Computed values

Q: What does r2SCAN give for cobalt monoboride (Cmcm, no. 63)?
A: The plasma frequency is 3.39 eV, the √⟨v_F²⟩ is 3.38 ×10⁵ m/s, the ρ0λ product is 15.0 ×10⁻¹⁶ Ω m², the smallest principal plasma frequency is 2.56 eV, the highest plasma frequency ωp in any direction is 4.07 eV and the electrical resistivity times electron mean free path (ρ·λ) for transport along the best axis is 11.3 ×10⁻¹⁶ Ω m².

Task: estimate the r2SCAN result for Ni2Ir (Immm, no. 71).
Answer: μ0M 0.79 T and Fermi-level spin polarization -24 %

Q: What does r2SCAN+rVV10 give for GdInBr6 (C2)?
A: The magnetic moment on the gadolinium atom is 6.97 Bohr magnetons.

Q: What does r2SCAN give for SrAu8Zn4 (I4/mmm)?
A: The imaginary part of the dielectric constant due to interband transitions at 0.5 eV is 83, the imaginary part of the dielectric constant due to interband transitions at 0.75 eV is 74, the imaginary part of the dielectric constant due to interband transitions at 1 eV is 57, the imaginary part of the dielectric constant due to interband transitions at 1.25 eV is 37, the imaginary part of the dielectric constant due to interband transitions at 1.5 eV is 25 and the imaginary part of the dielectric constant due to interband transitions at 2 eV is 14.

Q: What does r2SCAN give for ScMgPdCu (F-43m, no. 216)?
A: The plasma frequency is 6.44 eV, the √⟨v_F²⟩ is 6.56 ×10⁵ m/s and the ρ0λ product is 8.29 ×10⁻¹⁶ Ω m².

Task: estimate the r2SCAN result for SnSiO3 (P2/c, no. 13).
Answer: second-order elastic constant C44 37.3 GPa, second-order elastic constant C55 37.2 GPa, second-order elastic constant C66 25.6 GPa, second-order elastic constant C15 4.1 GPa, second-order elastic constant C25 1.1 GPa and second-order elastic constant C35 5.0 GPa

Q: What does r2SCAN give for Th2Zn (I4/mcm)?
A: The energy width ΔE of the hyperbolic window is 0.00 eV and the average interband dielectric loss factor ε″ over the 800–2500 nm band is 77.

Task: estimate the r2SCAN result for MgAu5Sb (P4/mmm, no. 123).
Answer: average interband dielectric loss factor ε″ over the 800–2500 nm band 43

Q: What does r2SCAN give for Zr2Ag3 (P4/nmm, no. 129)?
A: The density of states at the Fermi energy is 0.31 per eV per atom.

Q: What does r2SCAN+rVV10 give for C28H28Cl6Fe2N4O2S2 (P-1, no. 2)?
A: The calculated direct band gap is 2.41 eV.

Q: What does r2SCAN give for Bi3AuO6 (P2/m, no. 10)?
A: The average Bader volume per Bi atom is 18.4 Å^3, the average Bader volume per Au atom is 19.9 Å^3 and the average Bader volume per O atom is 13.3 Å^3.

Task: estimate the r2SCAN result for SrMn5As3 (Cmcm, no. 63).
Answer: mean Bader charge on strontium atoms 1.43 e, mean Bader charge on manganese atoms 0.52 e and mean Bader charge on arsenic atoms -1.35 e